DFT-r2SCAN predicts that rhombohedral Ca3Pd2Pt7 (space group R-3m, no. 166) has a Ca 3d partial density of states at the Fermi level per eV per Ca atom of 0.095, a Pd 4d partial density of states at the Fermi level per eV per Pd atom of 0.41 and a Pt 5d partial density of states at the Fermi level per eV per Pt atom of 0.55.
DFT-r2SCAN predicts that tetragonal VCrPd (space group P4/nmm, no. 129) has a V 3d partial density of states at the Fermi level per eV per V atom of 0.89, a Cr 3d partial density of states at the Fermi level per eV per Cr atom of 0.21 and a Pd 4d partial density of states at the Fermi level per eV per Pd atom of 0.23.
DFT-r2SCAN gives hexagonal V4SnC2As (space group P-6m2, no. 187) a bulk modulus of 169 GPa.
r2SCAN+rVV10 predicts that triclinic (O2)Pd2(HF)2(HF2)F8 (space group P-1, no. 2) has an average Bader volume of Pd of 10.4 Å^3, an average Bader volume of O of 10.8 Å^3, an average Bader volume of H of 0.8 Å^3 and an average Bader volume of F of 14.3 Å^3.
DFT-r2SCAN predicts that tetragonal Pd14InTe (space group P4/mmm, no. 123) has a Pd 4d partial density of states at the Fermi level per eV per Pd atom of 0.87, an In 5s partial density of states at the Fermi level per eV per In atom of 0.061, an In 5p partial density of states at the Fermi level per eV per In atom of 0.17, a Te 5s partial density of states at the Fermi level per eV per Te atom of 0.13 and a Te 5p partial density of states at the Fermi level per eV per Te atom of 0.37.
DFT-HSE06 predicts that cubic MgZrRuSn (space group F-43m, no. 216) has a theoretical minimum direct band gap of 1.31 eV, a theoretical band gap with SOC of 1.30 eV and a theoretical direct gap Eg,dir with spin-orbit coupling included of 1.30 eV.
DFT-r2SCAN predicts that Eu-151 Mossbauer data on orthorhombic Eu2CuS3 (space group Pnma, no. 62) has a site-averaged isomer shift δIS (rel. to EuF3) of -7.7 mm/s.
DFT-r2SCAN gives Mn5GaS8 (space group F-43m) a mean atomic volume of 18.9 Å3/atom.
r2SCAN shifted to the HSE06 gap gives Li2HfSe2S (space group Immm) a n∞ of 2.72, a high-frequency dielectric constant of 7.40, a refractive index at 589 nm of 3.29, a Δn(λ → ∞) of 0.346, a birefringence (λ = 589 nm) of 1.137 and a direct optical absorption onset E_onset at 1 μm⁻¹ of 1.98 eV.
DFT-HSE06 predicts that C11H11CdNO5 (space group P-1) has a theoretical minimum direct band gap of 4.48 eV and a theoretical band gap with SOC of 4.44 eV.
DFT-r2SCAN gives tetragonal PdInGa5 (space group P4/mmm, no. 123) a free-carrier plasma energy without interband screening of 8.27 eV, a minimum unscreened plasma energy over polarizations of 7.78 eV, a first (lowest) plasmon energy of 13.24 eV, a −Re(ε)/Im(ε) at a wavelength of 633 nm of 1.7, a solar absorptivity of the opaque material of 14 % and a T_lum (film thickness 10 nm) of 13 %.
r2SCAN+U gives tetragonal K3Mn2Cl2F5 (space group I4/mmm, no. 139) an effective mass of electrons in the (001) plane of 0.52 m0 and an effective electron mass in the c direction of 0.49 m0.